Within DFT (r2SCAN), Bi2Ag3K3 in R-3m, rhombohedral is found to have an electronic contribution to the dielectric constant from r2SCAN of 9.02.